Simulation summary

Task: estimate the r2SCAN result for Br trapped at a vacancy of Zr in ZrN (Fm-3m) (Br next to 6 N and 4 Zr).
Answer: shortest Br-N distance 2.39 Å, shortest Br-Zr distance 2.78 Å and distance of Br from the nearest ideal Zr site (a vacated one) 0.46 Å